## Hf3S4Se2 in P31m
rev-vdW-DF2 results
energy of formation: -1.67 eV/atom

## AgZn2BO4 in I-42m
TASK results
mean electron mass: 0.33 m_e